Calculated properties

| Crystal | Symmetry | Case | Functional | Result |
|---|---|---|---|---|
| bixbyite In₂O₃ | Ia-3, no. 206 | - | DFT (r2SCAN) | highest bulk phonon frequency in the 160-atom supercell without LO–TO splitting 628 cm^-1 |
| hexagonal BN | - | at the measured lattice | DFT (r2SCAN) | highest bulk phonon frequency in the 168-atom supercell without LO–TO splitting 1541 cm^-1 |